Simulation summary

| Formula | Case | Method | Remark | Formation energy from the bulk rutile polymorph (P42/mnm) [meV per cation] | Parent-crystal energy referenced to the bulk P42/mnm rutile phase [meV per cation] |
|---|---|---|---|---|---|
| a free-standing (001) film of 3 cation layers cut from anatase (I41/amd) TiO2 | bare | PBEsol on r2SCAN+rVV10 geometries | not checked against measurements; these methods wrongly put other TiO2 phases below rutile | 586.6 | -63.4 |